HSE06 predicts that delta′-Ti2N [I41/amd] (+2% biaxial strain in the (001) plane, other dimensions held) has a N(E) within ~0.2 eV of EF of 0.283 states/eV per atom, a ΔE vs. the undeformed cell of 16.34 meV atom⁻¹ and a mean in-plane normal stress in the tension-positive convention of 10.01 GPa.
BEEF-vdW gives TiAl3-type TaPd3 a N(E) within ~0.2 eV of EF of 0.371 states/eV per atom, an average Fermi velocity of 5.223 10⁵ m/s, a ħω_p (directional average) of 4.456 eV, an ab-plane unscreened plasma frequency of 4.751 eV, an ωp ∥ c of 3.799 eV and a product of resistivity and electron mean free path, averaged over directions of 14.87 10⁻¹⁶ Ω m².
HSE03 predicts that ZrNb3C3 [R3m, #160] (remark: doubtful: the average over energy may be far from the value at the Fermi level itself, and can even change the other way) has a N(E) within ~0.2 eV of EF of 0.605 states/eV per atom.
SCAN predicts that Sr3ZnO [Pm-3m] has a N(E) within ~0.2 eV of EF of 0.911 states/eV per atom.
SCAN predicts that Mo3Ir [Pm-3n] (at 5 GPa) has a N(E) within ~0.2 eV of EF of 0.952 states/eV per atom.
r2SCAN predicts that MnCuGa [P6_3/mmc, #194] (+2.4% biaxial strain in the (11-20) plane, other dimensions held) has a N(E) within ~0.2 eV of EF of 0.486 states/eV per atom, a spin polarization near the Fermi level of -53.24 %, a largest atomic spin magnetic moment of 3.934 μB, a ΔE vs. the undeformed cell of 11.36 meV atom⁻¹ and a mean in-plane normal stress in the tension-positive convention of 5.042 GPa.
HSE06 gives HfZrGe [P4/nmm] a N(E) within ~0.2 eV of EF of 0.530 states/eV per atom.
OFR2 gives Pd2NiGa [P4/mmm, #123] a N(E) within ~0.2 eV of EF of 0.743 states/eV per atom, an average Fermi velocity of 3.018 10⁵ m/s, a spin polarization near the Fermi level of -50.09 % and a largest atomic spin magnetic moment of 0.525 μB.
PBEsol predicts that PbGeSi [C2/m, #12] has a N(E) within ~0.2 eV of EF of 0.140 states/eV per atom, a Hill shear modulus of 27.98 GPa, an aggregate Young's modulus Y (VRH) of 71.51 GPa, a Poisson's ratio (Hill) of 0.278, a polycrystalline longitudinal sound velocity of 3.784 km s⁻¹ and a transverse elastic wave velocity in the polycrystal of 2.099 km s⁻¹.
HSE06 gives RuPt2Al4 [R-3m, #166] (-2% uniaxial strain along [0001]) a N(E) within ~0.2 eV of EF of 0.215 states/eV per atom, a ΔE vs. the undeformed cell of 5.125 meV atom⁻¹ and a uniaxial normal stress (compression negative) of -5.515 GPa.
optB88-vdW gives CaCu2 [Imma, #74] a N(E) within ~0.2 eV of EF of 0.381 states/eV per atom.
MS1 predicts that ZnMoN2 [P63mc] has a N(E) within ~0.2 eV of EF of 0.024 states/eV per atom.
HSE06 predicts that NiB2 [Pmmn] has a N(E) within ~0.2 eV of EF of 0.210 states/eV per atom.
SCAN gives L12 MnPt3 (+2% biaxial strain in the (111) plane, other dimensions held) a N(E) within ~0.2 eV of EF of 0.667 states/eV per atom, an average Fermi velocity of 4.831 10⁵ m/s, a spin polarization near the Fermi level of 29.34 %, a largest atomic spin magnetic moment of 4.069 μB, a ΔE vs. the undeformed cell of 19.10 meV atom⁻¹ and a mean in-plane normal stress in the tension-positive convention of 10.29 GPa. Experiment gives unstrained MnPt3 (Pm-3m) an ordered moment of 3.6 μB (for Mn).
HSE06 gives Ti3Te [P6_3/mmc, #194] a N(E) within ~0.2 eV of EF of 0.801 states/eV per atom.
PBEsol predicts that perovskite Ti3AlC (+2.4% biaxial strain in the (001) plane, other dimensions held) has a N(E) within ~0.2 eV of EF of 0.647 states/eV per atom, a ΔE vs. the undeformed cell of 20.07 meV atom⁻¹ and a mean in-plane normal stress in the tension-positive convention of 8.818 GPa.